First-principles data

When ZrWSi2 in P-6m2 is calculated with GGA-PBEsol, the ab-plane ρ × λ is 9.854 10⁻¹⁶ Ω m² and the c-axis resistivity scaling figure of merit (ρ0λ) is 12.15 10⁻¹⁶ Ω m².
When bcc Li (biaxial ε∥ = -1.5%, (111) plane) is calculated with LDA, the ab-plane ρ × λ is 9.231 10⁻¹⁶ Ω m², the c-axis resistivity scaling figure of merit (ρ0λ) is 9.351 10⁻¹⁶ Ω m², the total energy per atom referenced to zero strain is 0.854 meV atom⁻¹ and the average in-plane stress (tensile positive) is -0.551 GPa.
We ran GGA-PBEsol on α-YC₂ (-3% uniaxial deformation along [001]) and found that its ab-plane ρ × λ is 11.94 10⁻¹⁶ Ω m², its c-axis resistivity scaling figure of merit (ρ0λ) is 7.682 10⁻¹⁶ Ω m², its total energy per atom referenced to zero strain is 21.16 meV atom⁻¹ and its σ (uniaxial, tension positive) is -17.96 GPa.
We ran r²SCAN on B1 YSe (biaxial ε∥ = +2%, (001) plane) and found that its ab-plane ρ × λ is 11.20 10⁻¹⁶ Ω m², its c-axis resistivity scaling figure of merit (ρ0λ) is 10.50 10⁻¹⁶ Ω m², its total energy per atom referenced to zero strain is 12.73 meV atom⁻¹ and its average in-plane stress (tensile positive) is 3.974 GPa.
We ran GGA-PBEsol on CuRu3Al2 in P-3m1 and found that its ab-plane ρ × λ is 7.181 10⁻¹⁶ Ω m², its c-axis resistivity scaling figure of merit (ρ0λ) is 9.066 10⁻¹⁶ Ω m², its Hill-averaged Poisson ratio is 0.296, its longitudinal sound velocity vl (polycrystalline) is 6.415 km s⁻¹, its S-wave velocity of the polycrystalline material is 3.453 km s⁻¹ and its Debye temperature derived from elastic moduli is 488.8 K.
When ZrS in No. 129 is calculated with r²SCAN, the ab-plane ρ × λ is 6.761 10⁻¹⁶ Ω m² and the c-axis resistivity scaling figure of merit (ρ0λ) is 22.31 10⁻¹⁶ Ω m².
When W₂Mo in No. 164 is calculated with r²SCAN, the ab-plane ρ × λ is 7.843 10⁻¹⁶ Ω m² and the c-axis resistivity scaling figure of merit (ρ0λ) is 7.660 10⁻¹⁶ Ω m².
We ran WC on fcc Ir (biaxially strained by +3% in the (001) plane, cell otherwise fixed) and found that its ab-plane ρ × λ is 3.717 10⁻¹⁶ Ω m² and its c-axis resistivity scaling figure of merit (ρ0λ) is 3.981 10⁻¹⁶ Ω m².
We ran GGA-PBEsol on TiAgAl in I4mm (on the lattice of TiCuAl) and found that its ab-plane ρ × λ is 12.62 10⁻¹⁶ Ω m² and its c-axis resistivity scaling figure of merit (ρ0λ) is 12.83 10⁻¹⁶ Ω m².
We ran GGA-PBE on α-Ta (biaxial ε∥ = +1%, (001) plane) and found that its ab-plane ρ × λ is 4.431 10⁻¹⁶ Ω m², its c-axis resistivity scaling figure of merit (ρ0λ) is 4.176 10⁻¹⁶ Ω m², its total energy per atom referenced to zero strain is 2.337 meV atom⁻¹ and its average in-plane stress (tensile positive) is 2.174 GPa.
We ran GGA-PBEsol on Hf₂CO in No. 164 and found that its ab-plane ρ × λ is 28.88 10⁻¹⁶ Ω m², its c-axis resistivity scaling figure of merit (ρ0λ) is 12.12 10⁻¹⁶ Ω m², its Hill-averaged Poisson ratio is 0.255, its longitudinal sound velocity vl (polycrystalline) is 5.446 km s⁻¹, its S-wave velocity of the polycrystalline material is 3.122 km s⁻¹ and its Debye temperature derived from elastic moduli is 451.6 K.
When TiTa₂Al in No. 123 is calculated with r²SCAN, the ab-plane ρ × λ is 9.595 10⁻¹⁶ Ω m² and the c-axis resistivity scaling figure of merit (ρ0λ) is 7.034 10⁻¹⁶ Ω m².
When kotulskite (PdTe) in No. 194 (biaxial ε∥ = -1.5%, (0001) plane) is calculated with GGA-PBEsol, the ab-plane ρ × λ is 12.70 10⁻¹⁶ Ω m², the c-axis resistivity scaling figure of merit (ρ0λ) is 6.862 10⁻¹⁶ Ω m², the total energy per atom referenced to zero strain is 5.407 meV atom⁻¹ and the average in-plane stress (tensile positive) is -2.686 GPa.
When fcc Cu (biaxial ε∥ = -2.4%, (001) plane) is calculated with r²SCAN, the ab-plane ρ × λ is 6.567 10⁻¹⁶ Ω m², the c-axis resistivity scaling figure of merit (ρ0λ) is 6.372 10⁻¹⁶ Ω m², the total energy per atom referenced to zero strain is 6.773 meV atom⁻¹ and the average in-plane stress (tensile positive) is -4.287 GPa.
When hcp Hf (at 1 gigapascals) is calculated with r²SCAN, the ab-plane ρ × λ is 15.18 10⁻¹⁶ Ω m² and the c-axis resistivity scaling figure of merit (ρ0λ) is 12.12 10⁻¹⁶ Ω m².
When AuPd2AgSn2 in P-3m1 is calculated with GGA-PBEsol, the ab-plane ρ × λ is 12.21 10⁻¹⁶ Ω m², the c-axis resistivity scaling figure of merit (ρ0λ) is 21.10 10⁻¹⁶ Ω m², the Hill-averaged Poisson ratio is 0.410, the longitudinal sound velocity vl (polycrystalline) is 3.738 km s⁻¹, the S-wave velocity of the polycrystalline material is 1.457 km s⁻¹ and the Debye temperature derived from elastic moduli is 189.1 K.
When SnSb in I4mm is calculated with r²SCAN, the ab-plane ρ × λ is 10.27 10⁻¹⁶ Ω m² and the c-axis resistivity scaling figure of merit (ρ0λ) is 88.95 10⁻¹⁶ Ω m².
When β-brass (CuZn) in Pm-3m (-1% biaxial strain in the (111) plane) is calculated with GGA-PBEsol, the ab-plane ρ × λ is 6.982 10⁻¹⁶ Ω m², the c-axis resistivity scaling figure of merit (ρ0λ) is 7.039 10⁻¹⁶ Ω m², the total energy per atom referenced to zero strain is 2.301 meV atom⁻¹ and the average in-plane stress (tensile positive) is -3.166 GPa.
When NiCuSn in I4mm is calculated with LAK, the ab-plane ρ × λ is 9.155 10⁻¹⁶ Ω m² and the c-axis resistivity scaling figure of merit (ρ0λ) is 9.711 10⁻¹⁶ Ω m².
We ran GGA-PBEsol on Pt₂Cu in No. 164 (cell parameters taken from Al₂Cu) and found that its ab-plane ρ × λ is 5.152 10⁻¹⁶ Ω m² and its c-axis resistivity scaling figure of merit (ρ0λ) is 5.700 10⁻¹⁶ Ω m².
When CuTiS₂ in No. 164 is calculated with r²SCAN, the ab-plane ρ × λ is 9.194 10⁻¹⁶ Ω m² and the c-axis resistivity scaling figure of merit (ρ0λ) is 41.46 10⁻¹⁶ Ω m².
When hcp Ag in No. 194 is calculated with LDA, the ab-plane ρ × λ is 7.694 10⁻¹⁶ Ω m² and the c-axis resistivity scaling figure of merit (ρ0λ) is 8.475 10⁻¹⁶ Ω m².
When ordered Hf₀.₅Ti₀.₅N in No. 160 is calculated with r²SCAN, the ab-plane ρ × λ is 12.99 10⁻¹⁶ Ω m² and the c-axis resistivity scaling figure of merit (ρ0λ) is 13.66 10⁻¹⁶ Ω m².
We ran LDA on W in No. 229 (biaxially strained by -3% in the (001) plane, cell otherwise fixed) and found that its ab-plane ρ × λ is 6.565 10⁻¹⁶ Ω m² and its c-axis resistivity scaling figure of merit (ρ0λ) is 6.881 10⁻¹⁶ Ω m².